Computed values

[r2SCAN] orthorhombic nickel germanide (space group Pnma): volume-normalised absorption cross-section of a small spherical particle in water over 400–700 nm = 14 μm²/μm³, volume-normalised absorption cross-section of a small spherical particle in water over 700–1350 nm = 5.3 μm²/μm³
[r2SCAN] orthorhombic Au3Cu3Pd2 (space group Immm): volume-normalised absorption cross-section of a small spherical particle in water over 400–700 nm = 22 μm²/μm³, volume-normalised absorption cross-section of a small spherical particle in water over 700–1350 nm = 4.3 μm²/μm³
[r2SCAN] alpha-Bi2Pd: volume-normalised absorption cross-section of a small spherical particle in water over 400–700 nm = 12 μm²/μm³, volume-normalised absorption cross-section of a small spherical particle in water over 700–1350 nm = 3.8 μm²/μm³
[r2SCAN+rVV10] tetragonal SbScTe (space group I4/mmm): volume-normalised absorption cross-section of a small spherical particle in water over 400–700 nm = 13 μm²/μm³, volume-normalised absorption cross-section of a small spherical particle in water over 700–1350 nm = 5.2 μm²/μm³
[r2SCAN] tetragonal Mo5TiV2 (space group I4/mmm): volume-normalised absorption cross-section of a small spherical particle in water over 400–700 nm = 10 μm²/μm³, volume-normalised absorption cross-section of a small spherical particle in water over 700–1350 nm = 3.8 μm²/μm³
[r2SCAN] orthorhombic CuY6Zn5 (space group Cmmm): volume-normalised absorption cross-section of a small spherical particle in water over 400–700 nm = 17 μm²/μm³, volume-normalised absorption cross-section of a small spherical particle in water over 700–1350 nm = 7.7 μm²/μm³
[r2SCAN+rVV10] orthorhombic Ba2BiSb2 (space group Immm): volume-normalised absorption cross-section of a small spherical particle in water over 400–700 nm = 13 μm²/μm³, volume-normalised absorption cross-section of a small spherical particle in water over 700–1350 nm = 4.0 μm²/μm³
[r2SCAN] Ba2RuCuGa6 (space group R-3m): volume-normalised absorption cross-section of a small spherical particle in water over 400–700 nm = 16 μm²/μm³, volume-normalised absorption cross-section of a small spherical particle in water over 700–1350 nm = 5.9 μm²/μm³
[r2SCAN] Ca2MgSn8 (space group P4/mmm): volume-normalised absorption cross-section of a small spherical particle in water over 400–700 nm = 10 μm²/μm³, volume-normalised absorption cross-section of a small spherical particle in water over 700–1350 nm = 2.2 μm²/μm³
[r2SCAN] hexagonal As2PdY2 (space group P63mc): volume-normalised absorption cross-section of a small spherical particle in water over 400–700 nm = 15 μm²/μm³, volume-normalised absorption cross-section of a small spherical particle in water over 700–1350 nm = 2.5 μm²/μm³
[r2SCAN] orthorhombic AgCu6Ga6 (space group Immm): volume-normalised absorption cross-section of a small spherical particle in water over 400–700 nm = 11 μm²/μm³, volume-normalised absorption cross-section of a small spherical particle in water over 700–1350 nm = 2.5 μm²/μm³
[r2SCAN] pyrite-type palladium disulfide: volume-normalised absorption cross-section of a small spherical particle in water over 400–700 nm = 20 μm²/μm³, volume-normalised absorption cross-section of a small spherical particle in water over 700–1350 nm = 18 μm²/μm³